According to DD-r²SCANH, LaBi2O4Br [P4/mmm] (uniaxial strain ε = -0.8% along [100]) has a calculated band gap of 2.61 eV. According to AM05, Zr4AuCu [Cmmm] (remark: doubtful: it includes the strain energy of another functional's geometry) has an energy of formation of -0.26 eV per atom. At the DFT (r2SCAN) level, InAl2BN4 [P-42m] (uniaxial strain ε = +2.4% along [001]) shows a mean transverse strain of -0.720 %. At the MACE-MPA-0 (machine-learned potential) level, TiTa2W3 [P2/m] (remark: without LO-TO splitting) shows a top optical phonon of 248 cm⁻¹. According to DFT (LDA), NbRuBi [F-43m] has a lowest optical phonon at the zone centre (negative if imaginary) of 166.2 cm⁻¹. At the DFT (PBEsol) level, Mg2ScSn [P4/mmm] (remark: without LO-TO splitting) shows a top optical phonon of 270 cm⁻¹. According to MACE-MPA-0 (machine-learned potential), CaAg2SiS4 [I222] has an energy of formation of -0.81 eV per atom. According to DFT (LDA), MgCdZn2O4 [I-4m2] has an energy of formation of -2.03 eV per atom. According to r²SCAN+D3(BJ), RbNaGe2H6 [Pm] (at the lattice parameters of KNaGe2H6) has a calculated smallest direct gap of 2.558 eV. According to r²SCAN+SOC, Nb4Rh4Sn3Sb [P-43m] (-0.5% (111) biaxial strain) has a volume of 19.5 Å³ per atom. According to DFT (PBEsol), Ag2B [Immm] has a density of states within about 0.4 eV of the Fermi level of 0.417 states/eV per atom and a highest zone-centre vibration of the computed cell of 327.4 cm⁻¹. According to TM, Cu3TaS3Te [R3m] has a calculated smallest direct gap of 2.002 eV.